InTaF6 (#1) by DFT-r2SCAN => electron effective mass 6.10 m0
C3H6N2O2S (#14) by r²SCAN+rVV10 => electron effective mass 2.80 m0
PrO(NO3) (#39) by r²SCAN+rVV10 => electron effective mass 3.50 m0
AlPSe2S2 (#1) by r²SCAN+rVV10 => electron effective mass 0.72 m0